When P substituting for S (site 4 of 4) in W3MoS4Se2Te2 (P3m1) (1 in 16) is calculated with r2SCAN+D3(BJ)-ATM (remark: doubtful), the total spin moment per cell is 0.248 μ_B and the largest local magnetic moment (spin contribution) is 0.023 μ_B.
We ran HSE12s on a neutral oxygen vacancy defect (next to 1 Fe and 1 Mn) in Sr2MnFeO6 (P4/mmm) (40-atom simulation cell) and found that its total spin moment per cell is 30 μ_B and its largest local magnetic moment (spin contribution) is 4.119 μ_B.
When As substituting for Se (4-fold site) in La2Se3 (P21/m) (1 in 24) is calculated with r2SCAN+rVV10, the total spin moment per cell is 1 μ_B and the largest local magnetic moment (spin contribution) is 0.424 μ_B.
When phosphorus incorporated on the oxygen sublattice (site 4 of 4) in YScTa2O8 (C2) (substituted fraction x = 1/16) is calculated with r²SCAN, the total spin moment per cell is 0.999 μ_B and the largest local magnetic moment (spin contribution) is 0.340 μ_B.
When Bi substituting for Hf in HfSe (I41md) (1 in 18) is calculated with LDA (remark: doubtful), the total spin moment per cell is 0.406 μ_B and the largest local magnetic moment (spin contribution) is 0.039 μ_B.
We ran r²SCAN on phosphorus incorporated on the selenium sublattice (site 1 of 2) in Ba2SiSSe3 (P21/m) (P doping level: 16.7%) and found that its total spin moment per cell is 1 μ_B and its largest local magnetic moment (spin contribution) is 0.402 μ_B.
When a neutral H vacancy in CsAsH (C2/m) (54-atom cell) is calculated with DD-PBE0, the total spin moment per cell is 1 μ_B and the largest local magnetic moment (spin contribution) is 0.236 μ_B.
We ran r²SCAN on neutral antisite aluminum on the tantalum sublattice in LiTaCoAl (F-43m) (32-atom simulation cell) and found that its total spin moment per cell is 2 μ_B and its largest local magnetic moment (spin contribution) is 0.349 μ_B.